DFT results

PET-OMat-S (machine-learned potential) run on AlInPSb (#25), P = 6 GPa finished: atomic volume = 25.5 Å³/atom
PET-OMat-S (machine-learned potential) run on ordered ScTe1.75Se0.25 (#1) finished: S-wave velocity of the polycrystalline material = 1.888 km/s, Debye temperature from elastic constants = 199.7 K